Calculated properties

Formula & Symmetry & Method & Result & observed \\
\hline
Al4Au5Li5Zn6 & I4 & r2SCAN meta-GGA & D_calc 8.63 g/cm³; energy relative to competing phases 2 meV/atom; cohesive energy 2.83 eV/atom; D(E_F) 0.20 per eV per atom & - \\
CsGaS2-mC16 & C2/c & r2SCAN meta-GGA & D_calc 3.51 g/cm³; energy relative to competing phases 12 meV/atom; cohesive energy 3.61 eV/atom & - \\
Au2Ba2CdCs & P4/mmm & DFT (PBE) & D_calc 6.61 g/cm³; energy relative to competing phases 84 meV/atom; cohesive energy 2.34 eV/atom; D(E_F) 1.06 per eV per atom & - \\
GeMo2Ti4Zn & R3m & r2SCAN meta-GGA & D_calc 6.95 g/cm³; cohesive energy 4.50 eV/atom; D(E_F) 0.887 per eV per atom & - \\
CrInTe3 & R3c & r2SCAN+rVV10 & D_calc 6.43 g/cm³; energy relative to competing phases 81 meV/atom; cohesive energy 3.14 eV/atom; D(E_F) 0.06 per eV per atom & - \\
Li4MoO5 & P-1 & r2SCAN+rVV10 & D_calc 3.90 g/cm³; cohesive energy 4.99 eV/atom & - \\
IrNdSi3 & I4mm & r2SCAN meta-GGA & D_calc 7.90 g/cm³; energy relative to competing phases -39 meV/atom; D(E_F) 0.28 per eV per atom & - \\
LaBiTe2 & R-3m & r2SCAN+rVV10 & D_calc 6.66 g/cm³; cohesive energy 3.65 eV/atom; D(E_F) 0.651 per eV per atom & - \\
Al2MgRh3 & P-3m1 & r2SCAN meta-GGA & D_calc 7.87 g/cm³; energy relative to competing phases -6 meV/atom; D(E_F) 0.19 per eV per atom & - \\
I2Sr & Pnma & rev-vdW-DF2 & D_calc 4.49 g/cm³ & I2Sr (Pbca): density = 4.55 g/cm³ \\
CaO6Ta2 & P-31m & r2SCAN meta-GGA & D_calc 6.91 g/cm³; energy relative to competing phases 46 meV/atom; cohesive energy 7.14 eV/atom & - \\
As2BK2Na & Immm & r2SCAN+rVV10 & D_calc 2.49 g/cm³; cohesive energy 3.00 eV/atom & - \\
ErGa2 & Imma & r2SCAN meta-GGA & D_calc 8.71 g/cm³; energy relative to competing phases 33 meV/atom; D(E_F) 0.45 per eV per atom & - \\
I2Mg9Se8 & R-3m & r2SCAN+rVV10 & D_calc 4.34 g/cm³; energy relative to competing phases 11 meV/atom; cohesive energy 3.57 eV/atom & - \\
Ga2O3 & Pbcn & r2SCAN meta-GGA & D_calc 6.63 g/cm³; energy relative to competing phases 77 meV/atom; cohesive energy 4.85 eV/atom & Ga2O3 (hexagonal): density = 6440 kg/m³; Ga2O3 (β, monoclinic, C2/m): cohesive energy = 4.9031 eV per atom (0 K) \\
CaLiMg & Cmcm & r2SCAN meta-GGA & D_calc 1.41 g/cm³; energy relative to competing phases -1 meV/atom; cohesive energy 1.87 eV/atom; D(E_F) 0.63 per eV per atom & - \\
O6ReSr2Ta & Fm-3m & r2SCAN meta-GGA & D_calc 8.25 g/cm³; cohesive energy 6.37 eV/atom; D(E_F) 0.12 per eV per atom & - \\
Ca4SmO(BO3)3 & Cm & r2SCAN meta-GGA & D_calc 3.69 g/cm³; energy relative to competing phases -3 meV/atom & - \\
OsPtW & Ama2 & r2SCAN meta-GGA & D_calc 21.15 g/cm³; cohesive energy 7.39 eV/atom; D(E_F) 0.393 per eV per atom & - \\
BeRh2Si & Fm-3m & r2SCAN meta-GGA & D_calc 8.75 g/cm³; cohesive energy 5.69 eV/atom; D(E_F) 0.23 per eV per atom & - \\
SrAu2Ga5 & P4mm & r2SCAN meta-GGA & D_calc 8.51 g/cm³; energy relative to competing phases -4 meV/atom; cohesive energy 3.31 eV/atom; D(E_F) 0.35 per eV per atom & - \\
LaZnPb & P63/mmc & r2SCAN meta-GGA & D_calc 8.38 g/cm³; energy relative to competing phases -58 meV/atom; cohesive energy 3.40 eV/atom; D(E_F) 0.09 per eV per atom & - \\
PdBe5 & F-43m & r2SCAN+rVV10 & D_calc 4.73 g/cm³; cohesive energy 4.29 eV/atom; D(E_F) 0.153 per eV per atom & PdBe5 (phase not stated): density = 4.67 g/cm³ (X-ray density) \\
MgN2Ti2 & P-3m1 & r2SCAN meta-GGA & D_calc 4.21 g/cm³; energy relative to competing phases 344 meV/atom; cohesive energy 5.34 eV/atom; D(E_F) 0.67 per eV per atom & - \\
CuP2Si5 & P-4m2 & r2SCAN meta-GGA & D_calc 2.92 g/cm³; cohesive energy 4.33 eV/atom; D(E_F) 0.156 per eV per atom & - \\
ScHfNiIr5 & P4/mmm & r2SCAN meta-GGA & D_calc 17.44 g/cm³; energy relative to competing phases 50 meV/atom; cohesive energy 7.03 eV/atom; D(E_F) 0.85 per eV per atom & - \\
Cu2RbS4V & Ama2 & r2SCAN+rVV10 & D_calc 3.67 g/cm³; energy relative to competing phases -20 meV/atom; cohesive energy 4.27 eV/atom & - \\
AsSr2 & I4/mmm & r2SCAN+rVV10 & D_calc 4.29 g/cm³; energy relative to competing phases 87 meV/atom; cohesive energy 3.38 eV/atom; D(E_F) 0.25 per eV per atom & - \\
K2TaNbO6 & Pm & r2SCAN meta-GGA & D_calc 5.79 g/cm³; energy relative to competing phases 2 meV/atom; cohesive energy 6.16 eV/atom & - \\
OsZr5 & Pmmn & r2SCAN+rVV10 & D_calc 8.52 g/cm³; energy relative to competing phases 39 meV/atom; cohesive energy 6.58 eV/atom; D(E_F) 1.03 per eV per atom & - \\
Br4Cd2PtTe2 & P-3m1 & vdW-DF3-opt2 & D_calc 6.49 g/cm³; energy relative to competing phases 22 meV/atom & - \\
BaBiK & P63/mmc & r2SCAN+rVV10 & D_calc 5.34 g/cm³; cohesive energy 2.84 eV/atom & - \\